compound, symmetry, theory, result
TiNbFe₂, P4/mmm, r2SCAN, interband contribution to ε_2 at 3 eV 22; interband contribution to ε_2 at 5 eV 11
Fe₂Pd, Fd3̄m, r2SCAN, interband contribution to ε_2 at 0.5 eV 18; interband contribution to ε_2 at 0.75 eV 18; interband contribution to ε_2 at 1 eV 22; interband contribution to ε_2 at 1.25 eV 23; interband contribution to ε_2 at 1.5 eV 24; interband contribution to ε_2 at 2 eV 20
Sn4BiSb5, I4/mmm, r2SCAN+rVV10, interband contribution to ε_2 at 3 eV 4.4; interband contribution to ε_2 at 5 eV 1.6
YMg₁₁Pt, C2/m, r2SCAN, interband contribution to ε_2 at 3 eV 8.0; interband contribution to ε_2 at 5 eV 2.3
YMg5Sn6, C2/m, r2SCAN, interband contribution to ε_2 at 0.5 eV 104; interband contribution to ε_2 at 0.75 eV 49; interband contribution to ε_2 at 1 eV 34; interband contribution to ε_2 at 1.25 eV 27; interband contribution to ε_2 at 1.5 eV 25; interband contribution to ε_2 at 2 eV 22
Ag₅S₂F₂, C2/m, r2SCAN, interband contribution to ε_2 at 0.5 eV 10; interband contribution to ε_2 at 0.75 eV 17; interband contribution to ε_2 at 1 eV 5.4; interband contribution to ε_2 at 1.25 eV 2.2; interband contribution to ε_2 at 1.5 eV 2.7; interband contribution to ε_2 at 2 eV 1.5
Ti5SiB2, I4/mcm, r2SCAN, interband contribution to ε_2 at 3 eV 14; interband contribution to ε_2 at 5 eV 8.9
Ba₆Sb₃O₂, I4/mmm, r2SCAN+rVV10, interband contribution to ε_2 at 0.5 eV 14; interband contribution to ε_2 at 0.75 eV 4.0; interband contribution to ε_2 at 1 eV 1.7; interband contribution to ε_2 at 1.25 eV 0.79; interband contribution to ε_2 at 1.5 eV 0.07; interband contribution to ε_2 at 2 eV 1.7
Ca₂Cu₄AgGa₃, P4̄m2, r2SCAN, interband contribution to ε_2 at 3 eV 5.0; interband contribution to ε_2 at 5 eV 5.1
Hf2ZrRu3, P4/mmm, r2SCAN, interband contribution to ε_2 at 3 eV 18; interband contribution to ε_2 at 5 eV 17
Ca₄Ga₂N, I4₁/amd, r2SCAN, interband contribution to ε_2 at 0.5 eV 3.9; interband contribution to ε_2 at 0.75 eV 5.9; interband contribution to ε_2 at 1 eV 9.9; interband contribution to ε_2 at 1.25 eV 15; interband contribution to ε_2 at 1.5 eV 19; interband contribution to ε_2 at 2 eV 16
Zn₈In, I4/mmm, r2SCAN, interband contribution to ε_2 at 3 eV 11; interband contribution to ε_2 at 5 eV 1.2
Nd₃B₂N₄, Immm, r2SCAN, interband contribution to ε_2 at 3 eV 4.7; interband contribution to ε_2 at 5 eV 5.4
TiFe2P2, P-3m1, r2SCAN, interband contribution to ε_2 at 0.5 eV 58; interband contribution to ε_2 at 0.75 eV 48; interband contribution to ε_2 at 1 eV 33; interband contribution to ε_2 at 1.25 eV 28; interband contribution to ε_2 at 1.5 eV 22; interband contribution to ε_2 at 2 eV 18
CaAu₆Sn, P1̄, r2SCAN, interband contribution to ε_2 at 0.5 eV 81; interband contribution to ε_2 at 0.75 eV 66; interband contribution to ε_2 at 1 eV 50; interband contribution to ε_2 at 1.25 eV 40; interband contribution to ε_2 at 1.5 eV 27; interband contribution to ε_2 at 2 eV 14
PrPt₄B, P6/mmm, r2SCAN, interband contribution to ε_2 at 0.5 eV 73; interband contribution to ε_2 at 0.75 eV 39; interband contribution to ε_2 at 1 eV 32; interband contribution to ε_2 at 1.25 eV 38; interband contribution to ε_2 at 1.5 eV 28; interband contribution to ε_2 at 2 eV 23
SrLaIn, P6₃/mmc, r2SCAN, interband contribution to ε_2 at 3 eV 9.6; interband contribution to ε_2 at 5 eV 7.7
MgNiGe, I4/mmm, r2SCAN, interband contribution to ε_2 at 3 eV 8.4; interband contribution to ε_2 at 5 eV 10
Rh₆InGa₅, Cmmm, r2SCAN, interband contribution to ε_2 at 0.5 eV 12; interband contribution to ε_2 at 0.75 eV 19; interband contribution to ε_2 at 1 eV 20; interband contribution to ε_2 at 1.25 eV 18; interband contribution to ε_2 at 1.5 eV 17; interband contribution to ε_2 at 2 eV 14
RuRhZnGe, F4̄3m, r2SCAN, interband contribution to ε_2 at 3 eV 10; interband contribution to ε_2 at 5 eV 6.8
La₂B₃Cl, P6̄m2, r2SCAN, interband contribution to ε_2 at 0.5 eV 20; interband contribution to ε_2 at 0.75 eV 22; interband contribution to ε_2 at 1 eV 22; interband contribution to ε_2 at 1.25 eV 15; interband contribution to ε_2 at 1.5 eV 11; interband contribution to ε_2 at 2 eV 14
NbNi2B2, Cmc21, r2SCAN, interband contribution to ε_2 at 0.5 eV 59; interband contribution to ε_2 at 0.75 eV 56; interband contribution to ε_2 at 1 eV 44; interband contribution to ε_2 at 1.25 eV 37; interband contribution to ε_2 at 1.5 eV 32; interband contribution to ε_2 at 2 eV 22
Mg₂Au₂Ga₃, C2/m, r2SCAN, interband contribution to ε_2 at 3 eV 14; interband contribution to ε_2 at 5 eV 3.2
lukkulaisvaaraite (Ag₂Pd₁₄Te₉), -, r2SCAN, interband contribution to ε_2 at 0.5 eV 83; interband contribution to ε_2 at 0.75 eV 50; interband contribution to ε_2 at 1 eV 44; interband contribution to ε_2 at 1.25 eV 36; interband contribution to ε_2 at 1.5 eV 30; interband contribution to ε_2 at 2 eV 16
LaPt4Zn2Al, R-3m, r2SCAN, interband contribution to ε_2 at 3 eV 9.6; interband contribution to ε_2 at 5 eV 6.7
Ti2NbGe2, P4/mbm, r2SCAN, interband contribution to ε_2 at 3 eV 15; interband contribution to ε_2 at 5 eV 10
Pd₆AgAs, C2/m, r2SCAN, interband contribution to ε_2 at 3 eV 10; interband contribution to ε_2 at 5 eV 5.8
La₈Zn₂Ga, C2/m, r2SCAN, interband contribution to ε_2 at 0.5 eV 86; interband contribution to ε_2 at 0.75 eV 68; interband contribution to ε_2 at 1 eV 55; interband contribution to ε_2 at 1.25 eV 45; interband contribution to ε_2 at 1.5 eV 36; interband contribution to ε_2 at 2 eV 24
HoPd₂Ge₂, I4/mmm, r2SCAN, interband contribution to ε_2 at 3 eV 9.1; interband contribution to ε_2 at 5 eV 8.1
TiNb₂Pt, P4₂/mmc, r2SCAN, interband contribution to ε_2 at 0.5 eV 104; interband contribution to ε_2 at 0.75 eV 67; interband contribution to ε_2 at 1 eV 56; interband contribution to ε_2 at 1.25 eV 51; interband contribution to ε_2 at 1.5 eV 51; interband contribution to ε_2 at 2 eV 33
MgTaRu₂, P4/mmm, r2SCAN, interband contribution to ε_2 at 0.5 eV 44; interband contribution to ε_2 at 0.75 eV 20; interband contribution to ε_2 at 1 eV 13; interband contribution to ε_2 at 1.25 eV 9.6; interband contribution to ε_2 at 1.5 eV 8.2; interband contribution to ε_2 at 2 eV 20
LaYPd₄In₂, P6̄m2, r2SCAN, interband contribution to ε_2 at 0.5 eV 78; interband contribution to ε_2 at 0.75 eV 28; interband contribution to ε_2 at 1 eV 21; interband contribution to ε_2 at 1.25 eV 14; interband contribution to ε_2 at 1.5 eV 14; interband contribution to ε_2 at 2 eV 5.6